Computed values

Crystal & Space group & Case & Theory & Remark & Result \\
\hline
Mo3Te4 & R-3 & Ta substituting for Mo, 1 in 12 & PET-OMat-S (machine-learned potential) & - & substitution energy E_sub 0.09 eV \\
Ba2LaRuO6 & R-3 & substitutional sodium on the barium site, 1 in 6 & r2SCAN & not the ground state & a-axis lattice constant 6.060 Å; unit-cell parameter c 14.56 Å; lattice volume change on a per-atom basis -1.633 % \\
Mg2AgInSe4 & I-42m & - & N12 & - & heat of formation -0.69 eV atom⁻¹ \\
Ni4ZnO5 & C2/m & neutral zinc-on-nickel antisite defect (site 1 of 2), 30-atom cell & PBEsol & not the ground state; doubtful: the moment doesn't fit the electron count, so bands are partly filled on this k-mesh & DOS within ~0.4 eV of EF 0.483 states/eV per atom; spin polarization near EF -15.58 %; net spin magnetic moment per cell 19.52 Bohr magnetons; maximum local spin moment 1.477 Bohr magnetons \\
Mg3Au4Sn & Im-3m & substitutional antimony on the tin site, 1 in 4 & PBEsol & - & substitution energy E_sub 0.45 eV \\
YAg7Al5 & C2 & neutral silver-on-aluminum antisite defect (site 1 of 3), 26-atom cell, from the pure elements & PBEsol & - & formation energy -0.05 eV \\
YNiO3 & Pnma & (001) surface, 7.7 Å film & r2SCAN & - & surface energy σ 1.53 J m⁻² \\
TiNi2Cu (100) & Pmmn & 8.3 Å film & AM05 & doubtful: it includes the strain energy of another functional's geometry & surface energy σ 2.40 J m⁻² \\
Sc6Zn5Si & Cmmm & - & PBEsol & - & calculated band gap 0.00 eV \\
Nb4VC5 & - & (110) thin film, about 9 Å thick ({321} on the underlying cubic axes), with Ta for the outermost Nb & HSE06 & - & DOS within ~0.2 eV of EF 0.324 states/eV per atom \\
NiAgCu2Al6 & P3m1 & - & PBEsol & - & DOS within ~0.4 eV of EF 0.266 states/eV per atom \\
InSe3 & P1 & 2D sheet, 1 layer & HSE06+BSE & - & binding energy of the first direct exciton 0.777 eV; energy of the first bright exciton 1.173 eV \\